TaNb$_2$VN$_4$ (space group P3m1) by DFT-r2SCAN → elastic stiffness constant C$_{33}$ 842.1 GPa, elastic stiffness constant C$_{44}$ 229.4 GPa, ν$_{VRH}$ 0.216, longitudinal acoustic velocity (polycrystalline average) 8.274 km s⁻¹, aggregate shear-wave velocity V$_S$ 4.980 km s⁻¹, elastic-constant Debye temperature T$_D$ 753.5 K
AsSCl (space group P3m1) by PBEsol+D3 → elastic stiffness constant C$_{33}$ 43.52 GPa, elastic stiffness constant C$_{44}$ 17.51 GPa, ν$_{VRH}$ 0.258
V$_4$MoMn$_5$ (space group P4/mmm) by DFT-PBEsol → elastic stiffness constant C$_{33}$ 480.9 GPa, elastic stiffness constant C$_{44}$ 95.08 GPa, ν$_{VRH}$ 0.309, longitudinal acoustic velocity (polycrystalline average) 7.230 km s⁻¹, aggregate shear-wave velocity V$_S$ 3.803 km s⁻¹, elastic-constant Debye temperature T$_D$ 557.5 K
Au$_2$In (space group I4/mcm) by DFT-PBEsol → elastic stiffness constant C$_{33}$ 117.4 GPa, elastic stiffness constant C$_{44}$ 26.37 GPa, ν$_{VRH}$ 0.362, longitudinal acoustic velocity (polycrystalline average) 3.284 km s⁻¹, aggregate shear-wave velocity V$_S$ 1.526 km s⁻¹, elastic-constant Debye temperature T$_D$ 187.4 K
Cr12GaSn2 (space group I4/m) by DFT-PBEsol → elastic stiffness constant C$_{33}$ 389.7 GPa, elastic stiffness constant C$_{44}$ 127.1 GPa, max. Γ phonon freq. (computed cell) 342.8 cm⁻¹, enthalpy of mixing ΔH$_{mix}$ from the I4/m end members Cr$_4$Sn and Cr$_4$Ga 1.906 meV atom⁻¹, ν$_{VRH}$ 0.285, longitudinal acoustic velocity (polycrystalline average) 6.816 km s⁻¹
Ca$_5$Mg (space group P4/mmm) by DFT-PBEsol → elastic stiffness constant C$_{33}$ 21.15 GPa, elastic stiffness constant C$_{44}$ 16.51 GPa, ν$_{VRH}$ 0.309, longitudinal acoustic velocity (polycrystalline average) 4.352 km s⁻¹, aggregate shear-wave velocity V$_S$ 2.289 km s⁻¹, elastic-constant Debye temperature T$_D$ 228.0 K
TaMo$_3$Se$_6$Te$_2$ (space group P$\bar{6}$m2) by rVV10 → elastic stiffness constant C$_{33}$ 54.08 GPa, elastic stiffness constant C$_{44}$ 13.65 GPa, ν$_{VRH}$ 0.306
Zr3C2N (space group P-3m1) by DFT-PBEsol → elastic stiffness constant C$_{33}$ 469.5 GPa, elastic stiffness constant C$_{44}$ 192.4 GPa, ν$_{VRH}$ 0.202, longitudinal acoustic velocity (polycrystalline average) 8.414 km s⁻¹, aggregate shear-wave velocity V$_S$ 5.144 km s⁻¹, elastic-constant Debye temperature T$_D$ 729.6 K
AcFBrI (space group R3m) by rVV10 → elastic stiffness constant C$_{33}$ 27.49 GPa, elastic stiffness constant C$_{44}$ 7.80 GPa, ν$_{VRH}$ 0.288
Sc$_4$IrNi$_2$Cu (space group R$\bar{3}$m) by DFT-PBEsol → elastic stiffness constant C$_{33}$ 202.1 GPa, elastic stiffness constant C$_{44}$ 54.37 GPa, ν$_{VRH}$ 0.306
Cr$_2$NbMoN$_4$ (space group P3m1) by DFT-PBEsol → elastic stiffness constant C$_{33}$ 820.2 GPa, elastic stiffness constant C$_{44}$ 230.8 GPa, ν$_{VRH}$ 0.235, longitudinal acoustic velocity (polycrystalline average) 9.138 km s⁻¹, aggregate shear-wave velocity V$_S$ 5.376 km s⁻¹, elastic-constant Debye temperature T$_D$ 851.0 K
SrIr2Si2 (space group I4/mmm) by DFT-PBEsol → elastic stiffness constant C$_{33}$ 159.6 GPa, elastic stiffness constant C$_{44}$ 93.96 GPa, ν$_{VRH}$ 0.203, longitudinal acoustic velocity (polycrystalline average) 5.009 km s⁻¹, aggregate shear-wave velocity V$_S$ 3.057 km s⁻¹, elastic-constant Debye temperature T$_D$ 387.9 K
Na$_2$ZnSnS$_4$ (space group I$\bar{4}$2m) by DFT-PBEsol → elastic stiffness constant C$_{33}$ 68.80 GPa, elastic stiffness constant C$_{44}$ 2.18 GPa, ν$_{VRH}$ 0.413
MgRu$_2$Sn$_2$ (space group P4/mbm) by DFT-PBEsol → elastic stiffness constant C$_{33}$ 247.8 GPa, elastic stiffness constant C$_{44}$ 75.91 GPa, ν$_{VRH}$ 0.338, longitudinal acoustic velocity (polycrystalline average) 5.008 km s⁻¹, aggregate shear-wave velocity V$_S$ 2.475 km s⁻¹, elastic-constant Debye temperature T$_D$ 317.9 K
BaAg2InSe4 (space group I-42m) by DFT-PBEsol → elastic stiffness constant C$_{33}$ 49.54 GPa, elastic stiffness constant C$_{44}$ 13.78 GPa, ν$_{VRH}$ 0.335, longitudinal acoustic velocity (polycrystalline average) 3.380 km s⁻¹, aggregate shear-wave velocity V$_S$ 1.685 km s⁻¹, elastic-constant Debye temperature T$_D$ 189.3 K
MgSc$_5$Ir$_4$ (space group P4/mmm) by DFT-PBEsol → elastic stiffness constant C$_{33}$ 121.6 GPa, elastic stiffness constant C$_{44}$ 62.08 GPa, ν$_{VRH}$ 0.258, longitudinal acoustic velocity (polycrystalline average) 4.394 km s⁻¹, aggregate shear-wave velocity V$_S$ 2.509 km s⁻¹, elastic-constant Debye temperature T$_D$ 317.2 K
PdNi$_2$Sn$_4$ (space group R$\bar{3}$m) by DFT-PBEsol → elastic stiffness constant C$_{33}$ 193.1 GPa, elastic stiffness constant C$_{44}$ 62.52 GPa, ν$_{VRH}$ 0.310, longitudinal acoustic velocity (polycrystalline average) 4.501 km s⁻¹, aggregate shear-wave velocity V$_S$ 2.361 km s⁻¹, elastic-constant Debye temperature T$_D$ 295.7 K
AgCuSb (space group P4/nmm) by vdW-DF3-opt2 → elastic stiffness constant C$_{33}$ 146.5 GPa, elastic stiffness constant C$_{44}$ 13.62 GPa, ν$_{VRH}$ 0.393, longitudinal acoustic velocity (polycrystalline average) 3.627 km s⁻¹, aggregate shear-wave velocity V$_S$ 1.526 km s⁻¹, elastic-constant Debye temperature T$_D$ 193.3 K
ordered K0.5Na0.5CdSb (space group P-3m1) by DFT-PBEsol → elastic stiffness constant C$_{33}$ 21.86 GPa, elastic stiffness constant C$_{44}$ 12.15 GPa, ν$_{VRH}$ 0.243, longitudinal acoustic velocity (polycrystalline average) 3.023 km s⁻¹, aggregate shear-wave velocity V$_S$ 1.762 km s⁻¹, elastic-constant Debye temperature T$_D$ 189.1 K
BaAuIn$_2$Si (space group I4mm) by DFT-PBEsol → elastic stiffness constant C$_{33}$ 103.5 GPa, elastic stiffness constant C$_{44}$ 38.90 GPa, ν$_{VRH}$ 0.296, longitudinal acoustic velocity (polycrystalline average) 3.546 km s⁻¹, aggregate shear-wave velocity V$_S$ 1.908 km s⁻¹, elastic-constant Debye temperature T$_D$ 218.6 K
Pd$_6$Ga$_8$Al (space group R$\bar{3}$) by DFT-PBEsol → elastic stiffness constant C$_{33}$ 234.1 GPa, elastic stiffness constant C$_{44}$ 34.06 GPa, ν$_{VRH}$ 0.347, longitudinal acoustic velocity (polycrystalline average) 4.610 km s⁻¹, aggregate shear-wave velocity V$_S$ 2.231 km s⁻¹, elastic-constant Debye temperature T$_D$ 296.4 K
V$_4$GaC$_3$ (space group P6$_3$/mmc) by DFT-PBEsol → elastic stiffness constant C$_{33}$ 414.7 GPa, elastic stiffness constant C$_{44}$ 186.1 GPa, ν$_{VRH}$ 0.205
NbZnGa (space group P4/nmm) by DFT-PBEsol → elastic stiffness constant C$_{33}$ 282.6 GPa, elastic stiffness constant C$_{44}$ 60.58 GPa, ν$_{VRH}$ 0.285, longitudinal acoustic velocity (polycrystalline average) 5.511 km s⁻¹, aggregate shear-wave velocity V$_S$ 3.023 km s⁻¹, elastic-constant Debye temperature T$_D$ 404.5 K
Sc$_4$C$_2$SbTe (space group P$\bar{6}$m2) by DFT-PBEsol → elastic stiffness constant C$_{33}$ 192.4 GPa, elastic stiffness constant C$_{44}$ 66.96 GPa, ν$_{VRH}$ 0.247, longitudinal acoustic velocity (polycrystalline average) 6.013 km s⁻¹, aggregate shear-wave velocity V$_S$ 3.483 km s⁻¹, elastic-constant Debye temperature T$_D$ 443.0 K